Crystal, Method, Remark, Allen–Feldman thermal conductivity κAF at room temperature [W/mK], Thermal diffusivity κ/(ρc) at room temperature [mm²/s]
melt-quenched amorphous As39S6Se55, r2SCAN+rVV10, a learned potential made the glass; this method failed its lab check; its conductivities tend to be low, 0.155, 0.114